Calculated properties

- Ta3VO10 (Amm2), +1.5% shear strain between [001] and [100]: PBEsol (remark: doubtful) effective mass of electrons 1.43 m0
- MnSnCl<sub>6</sub> (#146), (0001)-plane biaxial strain: +3%, cell clamped out of plane: rev-vdW-DF2 mean nearest-neighbour (NN) spacing 2.493 Å, shortest Cl nearest-neighbour distance 2.486 Å, largest Cl–ligand distance in the first coordination shell 2.549 Å
- Sc<sub>4</sub>AlN<sub>5</sub> (#166), -1.2% (0001) biaxial strain: PET-MAD-S 1.6 (machine-learned potential) mean atomic volume 10.4 Å3/atom
- VNbMo2O10 (P4mm): CHGNet 0.3.0 (machine-learned potential) (remark: doubtful: it relaxed to a cell whose proportions differ from the given one's by over 8%) Hill-averaged shear modulus G<sub>H</sub> 19.62 GPa, Hill-averaged Young's modulus 53.01 GPa, C11 118.0 GPa, C12 51.05 GPa, C13 46.92 GPa, C33 55.22 GPa
- SnPbI<sub>4</sub> (#10): r2SCAN (remark: doubtful: it includes the strain energy of another functional's geometry) E<sub>form</sub> -0.81 eV per atom
- Si<sub>5</sub>C<sub>7</sub> (#8), -1% (010) biaxial strain: GFN1-xTB (tight binding) electronic DOS in a window of about ±0.4 eV centered on the Fermi energy 0.116 states/eV per atom
- SnSi<sub>5</sub>C<sub>6</sub> (#156): LDA harmonic average of the effective mass of holes over crystal directions 0.618 m0
- β-Ge3N4 (P63/m): HSE06@PBE calculated min. direct gap 3.600 eV
- InScAl<sub>2</sub>N<sub>4</sub> (#111): PET-OMat-S (machine-learned potential) mean atomic volume 12.8 Å3/atom
- LuCo6Ge6 (P6/mmm): PBE total magnetic moment per atom 0.00 Bohr magnetons per atom
- Co<sub>3</sub>NiFe<sub>4</sub> (#229): BLYP (remark: doubtful: it includes the strain energy of another functional's geometry) E<sub>form</sub> -0.01 eV per atom
- PbSi<sub>5</sub>C<sub>2</sub>Ge<sub>4</sub> (#6): optB88-vdW (remark: doubtful: it relaxed to a cell whose proportions differ from the given one's by over 8%) calculated band gap 0.00 eV
- HgZnS2 (P3m1): PBEsol+U mean atomic volume 22.3 Å3/atom
- Pb2Sn2SeSTe2 (Pm), -1% biaxial strain in the (001) plane: PBE cell length a 7.593 Å, b-axis lattice constant 4.380 Å, cell parameter along the c axis 7.808 Å, mass density 6.881 g/cc, mean nearest-neighbour (NN) spacing 3.011 Å, shortest Pb nearest-neighbour distance 2.894 Å
- GeSi<sub>2</sub>N<sub>4</sub> (#9): PBEsol mean atomic volume 10.2 Å3/atom
- Co<sub>3</sub>NiSi<sub>4</sub> (#4), (100)-plane biaxial strain: +4.5%, cell clamped out of plane: PBE (remark: doubtful: the average over energy may be far from the value at the Fermi level itself, and can even change the other way) electronic DOS in a window of about ±0.4 eV centered on the Fermi energy 0.430 states/eV per atom
- SiSn (Pmma), -1% uniaxial strain along [010]: MACE-MPA-0 (machine-learned potential) strain-induced change in total energy 0.388 meV per atom, σ (uniaxial, tension positive) -0.459 GPa
- AsGaSe<sub>2</sub>Te (#160): MACE-MPA-0 (machine-learned potential) (remark: doubtful: it includes the strain energy of another functional's geometry) E<sub>form</sub> -0.25 eV per atom
- TaMoSe<sub>4</sub> (#164), -1.5% (0001) biaxial strain: PBE+D3(BJ) mean atomic volume 20.0 Å3/atom
- FeNi2B3 (C2/m), +1.5% shear strain between [100] and [010]: PBE electronic DOS in a window of about ±0.4 eV centered on the Fermi energy 0.450 states/eV per atom, DOS spin polarization near E<sub>F</sub> -16.90 %, largest on-site spin moment 0.745 μB, strain-induced change in total energy 0.845 meV per atom, shear stress 2.248 GPa
- ReMoSe4 (Pmma), at 2 GPa: optB88-vdW electronic DOS in a window of about ±0.4 eV centered on the Fermi energy 0.412 states/eV per atom
- InAlO<sub>3</sub> (#194), -1.5% (0001) biaxial strain: r2SCAN harmonic average of the effective mass of holes over crystal directions 1.595 m0, strain-induced change in total energy 5.982 meV per atom, mean in-plane stress (negative in compression) -5.668 GPa
- ZrSnS4 (P2/m), at 0.5 GPa: PBE+D3(BJ) mean atomic volume 21.8 Å3/atom
- Nb8CN7 (P-3m1), +4.5% shear strain between [1-100] and [0001]: r2SCAN electronic DOS in a window of about ±0.4 eV centered on the Fermi energy 0.260 states/eV per atom